{"formula": "orthorhombic Ba2InAlO5", "sg": "Imma", "xc": "r²SCAN", "density-of-states mass of conduction electrons [mₑ]": 0.31, "effective conduction band density of states (300 K) [per cm³]": 4.4e+18, "spacing of the two lowest CBs [eV]": 1.46, "mh [mₑ]": 0.73, "hole DOS effective mass [mₑ]": 1.9, "hole effective density of states (Nv) at room temperature [per cm³]": 6.8e+19}
{"formula": "monoclinic Li3LaY2Te6", "sg": "C2/m", "xc": "r2SCAN+rVV10", "density-of-states mass of conduction electrons [mₑ]": 1.1, "effective conduction band density of states (300 K) [per cm³]": 2.9e+19, "spacing of the two lowest CBs [eV]": 0.33, "mh [mₑ]": 0.61, "hole DOS effective mass [mₑ]": 1.4, "hole effective density of states (Nv) at room temperature [per cm³]": 4.2e+19}
{"formula": "Ba2Pa(SH)S4", "sg": "Cmc21", "xc": "r2SCAN+rVV10", "density-of-states mass of conduction electrons [mₑ]": 15, "effective conduction band density of states (300 K) [per cm³]": 1.4e+21, "spacing of the two lowest CBs [eV]": 0.00, "mh [mₑ]": 2.4, "hole DOS effective mass [mₑ]": 2.3, "hole effective density of states (Nv) at room temperature [per cm³]": 8.6e+19}
{"formula": "monoclinic CuSiF6·4H2O", "sg": "P2_1/c", "xc": "r2SCAN+rVV10", "density-of-states mass of conduction electrons [mₑ]": 30, "effective conduction band density of states (300 K) [per cm³]": 4.2e+21, "separation between the lowest conduction band and the next one of the same spin [eV]": 0.00, "energy separation to the opposite-spin conduction band minimum [eV]": 3.15, "hole DOS effective mass [mₑ]": 18, "hole effective density of states (Nv) at room temperature [per cm³]": 1.9e+21}